Computed values

With N12, we obtain for Pd3PtCu4 [#229] (remark: doubtful: it includes the strain energy of another functional's geometry) an energy of mixing from PdCu and PtCu in the Pm-3m structure of -7.113 meV/atom.